| Formula | Symmetry | System | experimental value | Functional | E_vac − E_CBM [eV] |
|---|---|---|---|---|---|
| zinc blende gallium arsenide (110) | No. 216 | film thickness 4.1 Å | electron affinity 4.07 eV (single crystal, (110) face, photoelectric threshold minus gap) | PBE | 3.74 |